## Ba2Ag3In (space group Cm)
r²SCAN+D3(BJ) results
electronic DOS in a window of about ±0.2 eV centered on the Fermi energy: 0.569 states/eV per atom

## MgSc2Ga (space group Fm-3m)
DFT-PBEsol results
electronic DOS in a window of about ±0.2 eV centered on the Fermi energy: 0.704 states/eV per atom
Fermi velocity averaged over the Fermi surface: 2.694 10⁵ m/s
free-carrier plasma energy averaged over all directions: 2.853 eV
⟨ρλ⟩ (orientational average): 18.79 10⁻¹⁶ Ω m²

## SrNiAuCd (space group R3m)
SCAN results
electronic DOS in a window of about ±0.2 eV centered on the Fermi energy: 0.455 states/eV per atom
Fermi velocity averaged over the Fermi surface: 5.482 10⁵ m/s

## ordered CGe0.4Si0.6 (space group Imm2)
rSCAN results
electronic DOS in a window of about ±0.2 eV centered on the Fermi energy: 0.285 states/eV per atom

## AuIn2Sn2Sb (space group R-3m)
optPBE-vdW results
electronic DOS in a window of about ±0.2 eV centered on the Fermi energy: 0.441 states/eV per atom

## Hg4Ag3 (space group I4/mmm)
r²SCAN+SOC results
electronic DOS in a window of about ±0.2 eV centered on the Fermi energy: 0.297 states/eV per atom

## TaAu2 (space group P6_3/mmc), using the TaRh2 cell parameters
DFT-PBEsol results
electronic DOS in a window of about ±0.2 eV centered on the Fermi energy: 0.540 states/eV per atom

## NaCdAs (space group P-6m2)
DFT (LDA) results
electronic DOS in a window of about ±0.2 eV centered on the Fermi energy: 0.087 states/eV per atom
Hill shear modulus: 8.26 GPa
Young's modulus (Voigt–Reuss–Hill average): 23.02 GPa
elastic constant C11: 103.8 GPa
elastic constant C12: 66.55 GPa
elastic constant C13: 4.82 GPa

## SrSnC (space group P4/nmm), using the SrSnN cell parameters
DFT (r2SCAN) results
electronic DOS in a window of about ±0.2 eV centered on the Fermi energy: 0.326 states/eV per atom
free-carrier plasma energy averaged over all directions: 2.537 eV
intraband plasma frequency ωp (E ∥ ab): 2.619 eV
Drude ħω_p (c-axis component): 2.363 eV
⟨ρλ⟩ (orientational average): 31.80 10⁻¹⁶ Ω m²
in-plane ρλ product: 31.53 10⁻¹⁶ Ω m²

## NbAuB (space group P-62m), using the NbNiB cell parameters
HISS results
electronic DOS in a window of about ±0.2 eV centered on the Fermi energy: 0.295 states/eV per atom

## V2Fe3Al (space group P4/mmm)
r²SCAN+rVV10 results
electronic DOS in a window of about ±0.2 eV centered on the Fermi energy: 0.584 states/eV per atom
spin polarization P close to the Fermi level: 67.30 %
maximum spin magnetic moment on a single atom: 1.779 Bohr magnetons

## Sc2ZnC (space group P6_3/mmc)
DFT (r2SCAN) results
electronic DOS in a window of about ±0.2 eV centered on the Fermi energy: 0.850 states/eV per atom

## In2N (space group R-3m)
r²SCAN+D3(BJ) results
electronic DOS in a window of about ±0.2 eV centered on the Fermi energy: 0.239 states/eV per atom

## TaPtCu (space group P-6m2)
DFT (LDA) results
electronic DOS in a window of about ±0.2 eV centered on the Fermi energy: 0.567 states/eV per atom
Fermi velocity averaged over the Fermi surface: 5.590 10⁵ m/s

## C15 NbCr2 (space group Fd-3m), +1.6% [001] uniaxial strain, lateral dimensions fixed
hybrid DFT (HSE06) results
electronic DOS in a window of about ±0.2 eV centered on the Fermi energy: 0.578 states/eV per atom
elastic strain energy: 3.171 meV per atom
tension-positive uniaxial stress: 4.574 GPa

## Sc2Co3Ga (space group R-3m), uniaxial [1-100] strain of -1%
hybrid DFT (HSE06) results
electronic DOS in a window of about ±0.2 eV centered on the Fermi energy: 0.468 states/eV per atom
elastic strain energy: 0.673 meV per atom
tension-positive uniaxial stress: -1.517 GPa